First-principles data

Within r²SCAN with semicore states, a Ga atom (bonded to 4 O at 1.82 to 1.89 Å) in amorphous InGaZnO₄ (defect-free, quenched sample 4) (remark: such values missed their lab check; a learned potential made the glass) is found to have a quadrupole coupling C_Q of ⁷¹Ga of -13.6 MHz.

Within HSE06 on r²SCAN geometries, a Ga atom (bonded to 4 O at 1.80 to 1.90 Å) in non-crystalline Ga-Zn oxide of metal composition Ga:Zn = 1:1 (defect-free, quenched sample 2) (remark: such values missed their lab check; a learned potential made the glass) is found to have a quadrupole coupling C_Q of ⁷¹Ga of 15.2 MHz.

Within LAK on r²SCAN geometries, a Ga atom (bonded to 4 O; 3.02 Å from the defect) at an O vacancy (charge 0; the missing O was bonded to 1 Ga and 2 Zn; nearest metals Zn at 1.3 Å, Ga at 1.8 Å, Zn at 2.8 Å, Ga at 3.0 Å and Zn at 3.1 Å) in non-crystalline Ga-Zn oxide of metal composition Ga:Zn = 2:1 (remark: such values missed their lab check; a learned potential made the glass; includes a lasting rearrangement of the glass) is found to have a quadrupole coupling C_Q of ⁷¹Ga of 20.2 MHz.

Within LAK on r²SCAN geometries, a Ga atom (bonded to 4 O; to 5 O without the defect; 3.61 Å from the defect) at an O vacancy holding two H (charge 0; as two H on metals; the missing O was bonded to 2 In, 1 Ga and 1 Zn; nearest metals In at 1.6 Å, Ga at 1.8 Å, Zn at 2.7 Å, In at 3.3 Å and Ga at 3.8 Å) in amorphous In-Ga-Zn oxide (In:Ga:Zn = 1:3:2) (remark: such values missed their lab check; a learned potential made the glass; the structure isn't a minimum in HSE06; includes a lasting rearrangement of the glass) is found to have a quadrupole coupling C_Q of ⁷¹Ga of -14.6 MHz.

A Ga atom (bonded to 5 O; 3.49 Å from the defect) at interstitial H (charge +1; as a hydroxyl; nearest metals Ga at 2.3 Å, Ga at 2.6 Å, Ga at 2.6 Å, Ga at 2.7 Å and Ga at 2.9 Å) in non-crystalline In-Ga oxide of metal composition In:Ga = 1:5 was studied in r²SCAN (remark: such values missed their lab check; a learned potential made the glass), where its quadrupole coupling C_Q of ⁷¹Ga equals 9.4 MHz and its field-gradient asymmetry η equals 0.59.

Within HSE06 on r²SCAN geometries, a Ga atom (bonded to 4 O; 3.46 Å from the defect) at interstitial H (charge -1; as H on metal; nearest metals Zn at 1.8 Å, In at 1.9 Å, Zn at 2.8 Å, Ga at 3.0 Å and Zn at 3.2 Å) in amorphous In-Ga-Zn oxide (In:Ga:Zn = 1:2:1) (remark: such values missed their lab check; a learned potential made the glass; usually not the lowest form at this charge; includes a lasting rearrangement of the glass; the sign means little, as η is near 1) is found to have a quadrupole coupling C_Q of ⁷¹Ga of 22.0 MHz.

Within LAK on r²SCAN geometries, a Ga atom (bonded to 4 O; 2.72 Å from the defect) at an O vacancy holding one H (charge -1; as H on metal; the missing O was bonded to 1 In and 2 Ga; nearest metals Ga at 1.9 Å, In at 2.0 Å, Ga at 2.7 Å, Zn at 3.1 Å and Zn at 3.3 Å) in non-crystalline In–Ga–Zn oxide with [In]:[Ga]:[Zn] = 2:1:1 (remark: such values missed their lab check; a learned potential made the glass; it may ionize in a larger cell; metals trap two of the electrons, and in HSE06 such forms are almost never as stable as charge +1) is found to have a quadrupole coupling C_Q of ⁷¹Ga of -19.6 MHz.

Within LAK on r²SCAN geometries, a Ga atom (bonded to 5 O; 3.80 Å from the defect) at interstitial H (charge +1; as a hydroxyl; nearest metals Ga at 2.4 Å, Ga at 2.5 Å, Ga at 3.0 Å, Ga at 3.3 Å and Ga at 3.4 Å) in amorphous Ga2O3 (remark: such values missed their lab check; a learned potential made the glass) is found to have a quadrupole coupling C_Q of ⁷¹Ga of -7.6 MHz.

Within r²SCAN, a Ga atom (bonded to 4 O; 3.61 Å from the defect) at an O vacancy holding two H (charge 0; as two H on metals; the missing O was bonded to 1 In and 2 Zn; nearest metals Zn at 2.2 Å, In at 2.2 Å, Zn at 2.4 Å, In at 2.9 Å and Zn at 3.2 Å) in amorphous In-Ga-Zn oxide (In:Ga:Zn = 2:1:3) (remark: such values missed their lab check; a learned potential made the glass) is found to have a quadrupole coupling C_Q of ⁷¹Ga of 13.4 MHz and a field-gradient asymmetry η of 0.37.

A Ga atom (bonded to 5 O; 2.35 Å from the defect) at interstitial H (charge -1; as a hydroxyl; nearest metals Ga at 2.3 Å, Zn at 2.5 Å, Ga at 2.6 Å, In at 2.8 Å and In at 2.8 Å) in amorphous In-Ga-Zn oxide (In:Ga:Zn = 3:2:1) was studied in LAK on r²SCAN geometries (remark: such values missed their lab check; a learned potential made the glass; metals trap two of the electrons, and in HSE06 such forms are almost never as stable as charge +1; includes a lasting rearrangement of the glass), where its quadrupole coupling C_Q of ⁷¹Ga equals -4.6 MHz.